We ran HSE06 on B2 CoGa (Pm-3m) (+1% uniaxial strain along [001]) and found that its electronic DOS in a window of about ±0.2 eV centered on the Fermi energy is 0.287 states/eV per atom, its average band velocity magnitude at EF is 4.057 10⁵ m/s, its E_strained − E_unstrained is 0.871 meV per atom and its stress along the uniaxial loading direction (positive for tension) is 2.089 GPa.
We ran rev-vdW-DF2 on hexagonal MgSn2 (P-62m) (remark: doubtful) and found that its electronic DOS in a window of about ±0.2 eV centered on the Fermi energy is 0.446 states/eV per atom.
We ran LDA (VWN) on rhombohedral Hf2PdAl3 (R-3m) and found that its electronic DOS in a window of about ±0.2 eV centered on the Fermi energy is 0.914 states/eV per atom.
We ran HISS on hexagonal Ti4Al3 (P6/mmm) (sheared by +1.5% between the [1-100] and [0001] axes) and found that its electronic DOS in a window of about ±0.2 eV centered on the Fermi energy is 0.357 states/eV per atom, its E_strained − E_unstrained is 1.252 meV per atom and its τ is 1.675 GPa.
When orthorhombic Sc2Ni2Si (Immm) is calculated with HSE12s, the electronic DOS in a window of about ±0.2 eV centered on the Fermi energy is 0.483 states/eV per atom, the Voigt–Reuss–Hill shear modulus is 45.29 GPa, the VRH Young's modulus is 121.9 GPa, the ν_VRH is 0.346, the polycrystalline longitudinal sound velocity is 6.105 km s⁻¹ and the S-wave velocity of the polycrystalline material is 2.966 km s⁻¹.
We ran TASK on tetragonal WPd4 (I4/m) and found that its electronic DOS in a window of about ±0.2 eV centered on the Fermi energy is 0.650 states/eV per atom.
We ran r²SCAN on cubic BaCd4La (F-43m) (at the lattice parameters of BaMg4La) and found that its electronic DOS in a window of about ±0.2 eV centered on the Fermi energy is 0.737 states/eV per atom, its isotropically averaged Drude plasma energy is 3.739 eV and its direction-averaged ρλ is 18.44 10⁻¹⁶ Ω m².
We ran LDA (VWN) on Ba2NiLi (R3m) and found that its electronic DOS in a window of about ±0.2 eV centered on the Fermi energy is 1.016 states/eV per atom and its average band velocity magnitude at EF is 2.483 10⁵ m/s.
When MnP-type palladium monosilicide (uniaxial ε_[001] = -3.6%, ε⊥ = 0) is calculated with HSE06, the electronic DOS in a window of about ±0.2 eV centered on the Fermi energy is 0.186 states/eV per atom, the E_strained − E_unstrained is 17.04 meV per atom and the stress along the uniaxial loading direction (positive for tension) is -10.93 GPa.
When rutile-type iridium dioxide (+2% axial strain in the [110] direction) is calculated with SCAN, the electronic DOS in a window of about ±0.2 eV centered on the Fermi energy is 0.484 states/eV per atom.
When orthorhombic AuAg (Pmmn) is calculated with LDA, the electronic DOS in a window of about ±0.2 eV centered on the Fermi energy is 0.244 states/eV per atom and the average band velocity magnitude at EF is 11.82 10⁵ m/s.
When trigonal NbWSSe3 (P3m1) ((0001) in-plane biaxial strain of +0.8%) is calculated with BEEF-vdW, the electronic DOS in a window of about ±0.2 eV centered on the Fermi energy is 0.575 states/eV per atom, the E_strained − E_unstrained is 1.463 meV per atom and the mean in-plane stress σ∥ (positive = tensile) is 1.479 GPa.